{"formula": "KCuF4", "sg": "Pnma", "xc": "r²SCAN+rVV10", "largest local moment [Bohr magnetons]": 1.11, "spontaneous magnetization [T]": 0.00, "ferromagnetic stabilization energy relative to the lowest competing magnetic order [meV per magnetic atom]": -204}
{"formula": "Eu2ZrNb2O10", "sg": "I41/a", "xc": "DFT (r2SCAN)", "remark": "the magnetic order is undecided", "largest local moment [Bohr magnetons]": 5.95, "spontaneous magnetization [T]": 0.75}
{"formula": "La2Ru2I", "sg": "P63/mmc", "xc": "r²SCAN+rVV10", "remark": "the magnetic order is undecided", "largest local moment [Bohr magnetons]": 0.63, "spontaneous magnetization [T]": 0.11, "abs(P(EF)) [%]": 22, "ferromagnetic stabilization energy relative to the lowest competing magnetic order [meV per magnetic atom]": 1}
{"formula": "VCrFeSb3", "sg": "R3c", "xc": "DFT (r2SCAN)", "largest local moment [Bohr magnetons]": 3.20, "spontaneous magnetization [T]": 0.00, "abs(P(EF)) [%]": 0.0, "ferromagnetic stabilization energy relative to the lowest competing magnetic order [meV per magnetic atom]": -9}